DFT results

clean wurtzite ZnO(101̄0), surface O atom (bonded to Zn, and to W of the adsorbate; 2.0 Å above the adsorbate-free surface's top heavy atom) beside the adsorbed product of the step WF5* → WF4* + F* (earlier: WF6 dissociates at its bond to F), θ = 0.75 nm⁻² | r²SCAN on r²SCAN+rVV10 geometries (remark: the product may have lower forms; less sure, as electrons probably drifted into a level that the hole pulls down) | Bader charge of O (with the core hole, counting its charge) -0.62 e
a-In–Ga–Zn–O with cation ratio In:Ga:Zn = 10:1:1, O atom (bonded to 4 In; 3.34 Å from the defect) at an O vacancy (charge 0; the missing O was bonded to 2 In, 1 Ga and 1 Zn; nearest metals In at 1.4 Å, Ga at 1.7 Å, In at 2.5 Å, Zn at 2.6 Å and In at 3.5 Å) | HSE06 on r²SCAN geometries (remark: such values missed their lab check; a learned potential made the glass) | quadrupole coupling C_Q of ¹⁷O -2.86 MHz
cubic In₂O₃, gallium-on-indium substitution complexed with a nitrogen-on-oxygen substitution (Ga_In–N_O), charge +2, spin 1/2, on the In site with 6 O at a mean 2.19 Å, about C1 symmetry, nucleus: In with 6 O at 2.10 to 2.26 Å, 3.15 Å from the atom with the most spin | hybrid DFT (HSE06) (remark: the isotropic part lacks core polarization) | principal ¹¹⁵In hyperfine value (smallest in size) 42.7 MHz | principal ¹¹⁵In hyperfine value (middle in size) 43.0 MHz | principal ¹¹⁵In hyperfine value (largest in size) 57.9 MHz
gaseous Fe(chd)(CO)3⁺, doublet, cation of: tricarbonyl(1,3-cyclohexadiene)iron | ωB97X-D3(BJ) | shortest Fe-C distance (center to ligand) 1.870 Å | longest Fe-C distance (center to ligand) 2.236 Å | smallest C-Fe-C angle 94 degrees | largest C-Fe-C angle 97 degrees | smallest C-Fe-chd angle 107 degrees | largest C-Fe-chd angle 127 degrees
Al(Me-amd)(CH3) adsorbed on Al/Cu-terminated η2-CuAl(001) (axes b < c < a), Me-amd: N,N'-dimethylacetamidinate | RPBE//rev-vdW-DF2 (remark: the same calculation in rev-vdW-DF2 missed its lab check) | formation energy (against Al(s), CH4(g), NH3(g) and H2(g)) 4.40 eV
monoclinic ZrO₂, strontium-on-zirconium substitution complexed with a tantalum-on-zirconium substitution (Sr_Zr–Ta_Zr), charge -2, spin 1/2, about C1 symmetry, nucleus: O with 1 Ta at 2.04 Å and 2 Zr at 2.09 to 2.15 Å, 2.04 Å from the atom with the most spin | PBEsol on HSE06 geometries | isotropic ¹⁷O hyperfine coupling a 3.29 MHz | axial ¹⁷O hyperfine coupling b (A∥ = a + 2b) -2.13 MHz | quadrupole coupling eQVzz/h of ¹⁷O -1.63 MHz | net spin on the atom (in its Voronoi cell) 0.030 electrons
the aqueous equilibrium [Pd(H2O)4]²⁺ + Br⁻ ⇌ [PdBr(H2O)3]⁺ + H2O | ωB97M-V/SMD//B3LYP-D4 with no outer waters (remark: this method missed its lab check; the method's mean absolute error on like measurements is 9.3 log units) | log10 of the binding constant at 25 °C 15.6 | standard Gibbs energy of reaction at 25 °C -89.0 kJ/mol
reaction [Fe(C₂H₈N₂)₂(H₂O)₂]³⁺ + C₂H₈N₂ ⇌ [Fe(C₂H₈N₂)₃]³⁺ + 2 H₂O in aqueous solution, ligand, in any protonation state: ethylenediamine | r²SCAN-D4/SMD//B3LYP-D4 with 12 explicit outer waters (remark: the same calculation in ωB97M-V/SMD missed its lab check; the method's mean absolute error on like measurements is 2.9 log units; a structure keeps a stray imaginary mode) | log10 of the binding constant at 25 °C 10.6
c-Si, substitutional germanium impurity complexed with a silicon interstitial (Ge_Si–Siᵢ), total magnetic moment 1 μB for q = +1 and 0 μB for q = 0, metastable configuration at q = +1 | hybrid DFT (HSE06) (remark: it has rearranged away from the named sites; one charge is never the lowest (negative U); such barriers missed their lab check, and real ones can be far lower) | Marcus capture barrier (electron capture at charge +1) 0.26 eV | Marcus capture barrier (hole capture at charge 0) 0.00 eV
Si2N2O (Cmc21), Bi on Si's site, net spin 0 μB at charge +1 and 1 μB at charge 0 | DFT (r2SCAN) (remark: such barriers missed their lab check, and real ones can be far lower) | classical capture barrier from the configuration-coordinate curves (hole capture at charge 0) 0.01 eV | Marcus capture barrier (hole capture at charge 0) 0.01 eV
α-cristobalite SiO₂(101) surface with 4.9 single silanol groups per nm², Cl atom (in CH3Cl3Ta; bonded to Ta; accepting an H bond from O; one of 3 alike) of the adsorbed product of the step O-TaCl4* + AlMe3 → O-TaMeCl3* + AlMe2Cl (earlier: TaCl5 binds at O-H and loses Cl as HCl), θ = 0.61 nm⁻² | r²SCAN ΔSCF on r²SCAN+rVV10 geometries (remark: not checked against measurements; the product may have lower forms) | core-level Cl 2p3/2 binding-energy shift (relative to Cl bonded to Ta in gaseous TaCl5, a mean over 5 such atoms) -1.00 eV | initial-state part of the Cl 2p3/2 shift (relative to Cl bonded to Ta in gaseous TaCl5, a mean over 5 such atoms) -0.41 eV | final-state (screening) part of the Cl 2p3/2 shift (relative to Cl bonded to Ta in gaseous TaCl5, a mean over 5 such atoms) -0.59 eV
gas-phase formation of Ni(CH₃O)₂ and HCl from Ni(CH₃O)Cl and CH₃OH by protonolysis | collision-limit rate theory on PBE0-D3(BJ)//ωB97X-D3(BJ) (remark: the same calculation in ωB97M-V missed its lab check on rates; no saddle was found, and the real rate may be far lower) | log10 of an upper bound on the rate constant in cm³ molecule⁻¹ s⁻¹ (100 °C, high-pressure limit) -20.9 | log10 of an upper bound on the rate constant in cm³ molecule⁻¹ s⁻¹ (200 °C, high-pressure limit) -18.7 | log10 of an upper bound on the rate constant in cm³ molecule⁻¹ s⁻¹ (300 °C, high-pressure limit) -17.3 | log10 of an upper bound on the rate constant in cm³ molecule⁻¹ s⁻¹ (400 °C, high-pressure limit) -16.4
a single Re adatom on diamond(111), with one H on each top C atom | r²SCAN+rVV10 (remark: this method missed its lab check on metal adatoms; the adatom is metastable, as it's lower once it enters or rearranges the surface; it has partly or wholly broken a bond of the surface) | adsorption energy from the free atom (negative if bound) -0.611 eV
a-In–Ga–Zn–O with cation ratio In:Ga:Zn = 5:1:6, In atom (with a share of the trapped electrons; neighbours O at 2.08, 2.17, 2.23 and 2.39 Å; nearest metal In at 2.96 Å; 3.98 Å from the defect) at an O vacancy holding one H (charge -1; as H on metal; the missing O was bonded to 4 Zn; nearest metals Zn at 1.8 Å, Zn at 1.9 Å, Zn at 2.1 Å, Zn at 2.1 Å and Ga at 3.5 Å) | HSE06 on r²SCAN geometries (remark: such values missed their lab check, which had only other elements; a learned potential made the glass; it may ionize in a larger cell; metals trap two of the electrons, and in HSE06 such forms are almost never as stable as charge +1) | quadrupole coupling C_Q of ¹¹⁵In -297 MHz | field-gradient asymmetry η 0.31
cubic Y₂O₃ (Ia3̄), nitrogen-on-oxygen substitution complexed with an oxygen-site vacancy (N_O–V_O), charge 0, spin 1/2, about C1 symmetry, nucleus: N with 4 Y at 2.20 to 2.28 Å, part of the defect, 4.51 Å from the atom with the most spin | hybrid DFT (HSE06) | net p spin on the atom (in its PAW sphere) 0.014 electrons
a free-standing (010) film of 6 cation layers cut from polar orthorhombic (Pca21) Hf0.5Zr0.5O2, polar axis c, Hf and Zr in alternate planes, 2×1 cell, bare, doped with 1 La for Hf and 1 interstitial H per 53 Å² cell, dopants in the second cation layer | r²SCAN+rVV10 (remark: not checked against measurements) | solution energy (taking up hexagonal La2O3 and H2O and giving off monoclinic HfO2) -0.995 eV per La | change on doping in the vacuum-level step (face near the dopants minus far face) -0.04 eV
surface reaction HCOOH_ads → COOH_ads + H_ads on Mo(110) with 4.5 × 10¹⁴ cm⁻² of preadsorbed N(CH₃)₂, surface cell area 1.12 nm² | RPBE//rev-vdW-DF2 (remark: the layer rearranges into a higher form than its reference, and a lower one may exist; any barrier to entering the layer is left out) | energy of the transition state relative to the gas-phase reactant 0.68 eV
product complex of the gas-phase ligand exchange Al(CH3)F2 + Al(CH3)3 → Al(CH3)2F + Al(CH3)2F, 2S+1 = 1 | ωB97X-D3(BJ) | Al-F distance (bond that the reaction breaks) 1.84 Å | Al-F Mayer bond order (bond that the reaction breaks) 0.56 | Al-C distance (bond that the reaction breaks) 4.04 Å | Al-C Mayer bond order (bond that the reaction breaks) 0.00 | Al-C distance (bond that the reaction forms) 1.94 Å | Al-C Mayer bond order (bond that the reaction forms) 1.12
reduced-density amorphous InGaZnO₄ (ρ = 5.53 g cm⁻³), O atom (neighbours Ga at 1.83 Å (which has 4 O), Ga at 1.89 Å (4 O), In at 2.20 Å (6 O)), pristine, quenched model 5, 1 eV broadening, energies calibrated against the measured ZnO peak | LAK with a full core hole on r²SCAN geometries (remark: not checked against measurements; a learned potential made the glass) | peak cross-section of the O K-edge absorption (the only peak) 1.20 Mb
Sc/P co-substituted Pca2₁ HfO₂ (Sc on 6.25% of cation sites, P on 6.25% of cation sites), σ = 0, Hf₂₈Sc₂P₂O₆₄ SQS (one configuration), lowest path found for P reversal of 32 f.u., no constraint on the path | DFT (PBEsol) (remark: not checked against measurements; the path passes a structure below both polar states; its saddle is one of uniform reversal) | switching barrier 20.6 meV per formula unit
amorphous In-Ga-Zn oxide (In:Ga:Zn = 1:3:6), Ga atom (bonded to 4 O; 3.54 Å from the defect) at an O vacancy with one H 2.5 Å away (charge -1; as H on metal; the missing O was bonded to 1 Ga and 2 Zn; the metals nearest to the vacant site are Zn at 1.3 Å, Ga at 1.7 Å, Ga at 2.8 Å, Zn at 2.9 Å and Zn at 3.4 Å) | DFT (r2SCAN) (remark: such values missed their lab check; a learned potential made the glass; metals trap two of the electrons, and in HSE06 such forms are almost never as stable as charge +1) | quadrupole coupling C_Q of ⁷¹Ga 12.4 MHz | field-gradient asymmetry η 0.26
Zn diffusion along the Σ3 (112)[1-10] symmetric tilt grain boundary in fcc Rh | RPBE (remark: the same calculation in r2SCAN missed its lab check; may depend on the cell's width) | activation energy in the easiest direction minus the bulk's -1.04 eV | activation energy in the easiest direction minus the bulk's, plus the segregation energy -1.14 eV
o-HfO₂ (Pca2₁), scandium-on-hafnium substitution complexed with a titanium-on-hafnium substitution (Sc_Hf–Ti_Hf), charge 0, spin 1/2, about C1 symmetry, nucleus: Ti with 7 O at 1.98 to 2.28 Å, part of the defect, 2.03 Å from the atom with the most spin | DD-PBE0 on HSE06 geometries (remark: transition-metal guests' couplings missed their lab check; a lower, rearranged state exists; the electron may be partly the host's own; the orbital term is left out, and may be large) | axial ⁴⁷Ti hyperfine coupling b (A∥ = a + 2b) -0.21 MHz
clean (110) facet of RuAl, ordered monolayer of the carboxylic acid C12H22O2 (R-COOH → RCOO* + ½ H2, R = undec-10-enyl) | optB88-vdW on rev-vdW-DF2 geometries (remark: not checked against measurements; r2SCAN+rVV10's magnetism here may be an artefact; a small difference, which magnifies errors) | reaction energy per added molecule (on going from 3.19 to 3.99 per nm², negative if favourable) -3.3 eV | reaction energy per added molecule (on going from 3.99 to 5.32 per nm², negative if favourable) -2.9 eV